DFT results

Q: What does MACE-MPA-0 (machine-learned potential) give for rock-salt hafnium nitride(110) [Fm-3m] (film thickness 14.5 Å)?
A: The surface energy per unit area is 2.38 J/m².

Q: What does HSE06@PBE give for a (110)-oriented film of LiZnP (lithium zinc phosphide) (approx. thickness 14 Å, In instead of the outermost Li)?
A: The conduction band minimum below the vacuum level is 2.86 eV.

Task: estimate the GGA-PBEsol result for a neutral Mo vacancy in W2MoN3 [P-6m2] (under +2% of biaxial strain in the (0001) plane, 24-atom cell, from the pure elements).
Answer: energy of formation -0.92 eV

Q: What does GGA-PBEsol give for Ca₃Ag₃PSb₂ [P-6]?
A: The length of lattice vector a is 7.254 angstrom, the lattice parameter c is 4.376 angstrom, the volumetric mass density is 5.982 g/cm³, the mean distance to the closest neighbouring atom is 2.816 angstrom and the average distance from Ag to its 4 nearest neighbors is 2.808 angstrom.

Task: estimate the LDA result for the neutral Pt vacancy (V_Pt) in half-Heusler ScPtSb (relative to the pure elements, supercell of 24 atoms) (remark: doubtful: it includes the strain energy of another functional's geometry).
Answer: energy of formation 2.54 eV

Task: estimate the LDA result for C15 ZrMo₂ [Fd-3m].
Answer: average DOS within approximately ±0.4 eV of the Fermi level 0.635 states/eV per atom

Q: What does GGA-PBEsol give for rutile iridium oxide(100) (film thickness 4.5 Å)?
A: The work function is 6.09 eV.

Q: What does SevenNet-l3i5 (machine-learned potential) give for Fe2CoCu [Pmmm] (remark: without LO-TO splitting)?
A: The highest phonon wavenumber at q = 0 (without LO–TO splitting) is 257 cm⁻¹.

Task: estimate the r²SCAN result for ordered K₀.₅Rb₀.₅SrCl₃ [Cmmm].
Answer: ΔHf -2.56 eV/atom

Task: estimate the GGA-PBE result for a free-standing 2D crystal of ZrTe₅ (zirconium pentatelluride) (remark: doubtful: the k-points may have missed a band edge, or a crossing of bands).
Answer: IP 4.52 eV

Q: What does GGA-PBE give for ZrMoN₂(11-20) [P-6m2] (film thickness 7.5 Å)?
A: The mean distance to the closest neighbouring atom is 2.110 angstrom, the z_max − z_min of the slab's atomic positions is 6.153 angstrom and the shortest interatomic contact is 2.024 angstrom.

Q: What does r²SCAN give for the (100) surface of Sc4InN5 [C2/m] (18.4 Å film) (remark: doubtful: so small a gap may close between the k-points)?
A: The theoretical band gap is 0.04 eV.